DFT results

r2SCAN gives neutral H at an interstitial site (H_i) in NbS4W (space group P1) (36-atom cell, from the pure elements) (remark: doubtful: it includes the strain energy of another functional's geometry) a formation enthalpy of -0.09 eV.
BLYP predicts that a neutral native Ru interstitial (Ru_i) in BRu3Ta (space group Pm-3m) (40-atom cell, from the pure elements) (remark: doubtful: it includes the strain energy of another functional's geometry) has a formation enthalpy of 5.16 eV.
PBEsol predicts that a neutral vacancy on the Rh sublattice (V_Rh) (site 2 of 3) in BiRh4Sb3Sr2 (space group C222) (30-atom cell, from the pure elements) has a formation enthalpy of 0.77 eV.
PET-OMat-S (machine-learned potential) predicts that a neutral vacancy on the Ni sublattice (V_Ni) (site 1 of 5) in GaMoNi14 (space group P4/mmm) (32-atom cell, from the pure elements) has a formation enthalpy of 1.36 eV.
PBEsol predicts that a neutral vacancy on the In sublattice (V_In) (site 2 of 2) in ordered In0.25Ga0.75Sb (space group R3m) (48-atom cell, from the pure elements) (remark: doubtful) has a formation enthalpy of 1.40 eV.
PET-OMat-S (machine-learned potential) predicts that a neutral Al-on-Cu antisite defect (Al_Cu) (next to 3 Ag and 9 Cu) in Ag3Al3Cu2 (space group P3m1) (32-atom cell, from the pure elements) has a formation enthalpy of -0.81 eV.
LDA predicts that a neutral Ag interstitial in NaAgC2 (space group P4/mmm) (32-atom cell, from the pure elements) (remark: doubtful: it includes the strain energy of another functional's geometry) has a formation enthalpy of 1.02 eV.
PBEsol predicts that a neutral vacancy on the Li sublattice (V_Li) in I5Li2Mn (space group Cm) (32-atom cell, from the pure elements) has a formation enthalpy of 2.86 eV.
PET-MAD-S 1.6 (machine-learned potential) predicts that a neutral vacancy on the Ca sublattice (V_Ca) in Ca2CuPd2 (space group Immm) (30-atom cell, from the pure elements) has a formation enthalpy of 2.50 eV.
r2SCAN+rVV10 gives a neutral native Ge interstitial (Ge_i) in ordered GeS0.375Se0.625 (space group P1) (32-atom cell, from the pure elements) a formation enthalpy of 2.16 eV.
PBEsol predicts that a neutral Mg-on-Cd antisite defect (Mg_Cd) (site 1 of 2) in Cd2MgSe6Zn3 (space group P3m1) (36-atom cell, from the pure elements) has a formation enthalpy of -1.36 eV.
MACE-MPA-0 (machine-learned potential) predicts that a neutral native As interstitial (As_i) in As2NaPtRb (space group C2/c) (30-atom cell, from the pure elements) has a formation enthalpy of 0.56 eV.
r2SCAN gives a neutral vacancy on the In sublattice (V_In) (site 4 of 5) in As6GaIn5 (space group P3m1) (36-atom cell, from the pure elements) (remark: doubtful) a formation enthalpy of 3.71 eV.
r2SCAN+SOC gives a neutral W-on-Hf antisite (site 2 of 3) in Hf3W3C4Si2 (space group P3m1) (48-atom cell, from the pure elements) (remark: doubtful: it includes the strain energy of another functional's geometry) a formation enthalpy of 1.64 eV.
r2SCAN predicts that a neutral Ge-on-Au antisite defect (Ge_Au) (next to 1 Au and 2 Ge) in Au3Ba2Ge (space group Pmm2) (24-atom cell, from the pure elements) has a formation enthalpy of 0.27 eV.
r2SCAN predicts that a neutral vacancy on the Zr sublattice (V_Zr) (15-fold site) in NZnZr3 (space group Cmcm) (30-atom cell, from the pure elements) has a formation enthalpy of 3.45 eV.